Simulation summary

Q: What does G0W0 from r2SCAN give for ScNaGeS4 (C2/m) (gap: G0W0, wavelength: 589, thickness: 500)?
A: The computed band gap by G0W0 to which the spectrum is moved is 3.55 eV.